Computed values

r2SCAN meta-GGA gives a Ga atom (bonded to 4 O at 1.81 to 1.93 Å) in low-density a-InGaZnO<sub>4</sub> model with ρ = 4.75 g·cm⁻³ (defect-free, quenched sample 4) (remark: such values missed their lab check; a learned potential made the glass) a quadrupole interaction constant C_Q of the ⁷¹Ga nucleus of 26.8 MHz and a η<sub>Q</sub> of 0.30.